Calculations on TaNbB2 (space group Cc) with DFT (PBEsol) yield an E_f of -0.87 eV per atom.
Calculations on PtCsGe3 (space group #107) with PET-OMat-S (machine-learned potential) (remark: without LO-TO splitting) yield a highest Γ-point phonon frequency of 175 1/cm.
Calculations on Al3B5N8 (space group #156) with DFT-LDA yield a density of states within about 0.4 eV of the Fermi energy of 0.164 states/eV per atom.
Calculations on Li2AsPS6 (space group #8) ((100) plane strained biaxially by +3%) with GW (G0W0@PBE) yield a calculated energy gap of 3.00 eV.
With PBE+D3, we obtain for an atomically thin sheet of GaTe (at the lattice parameters of GaSe) a calculated energy gap of 0.82 eV.
Calculations on Ni3CoSi4 (space group #6) (at the lattice parameters of PtNi3Si4) with DFT-LDA yield a density of states within about 0.2 eV of the Fermi energy of 0.329 states/eV per atom.
Calculations on MoMnSr2O6 (space group #225) (4.5 GPa) with DFT (PBE) (remark: doubtful) yield a magnetic moment per atom of 0.11 Bohr magnetons per atom.
With PBE+U, we obtain for Cr4KF13 (space group #82) an a of 9.213 Å and a cell length c of 5.130 Å.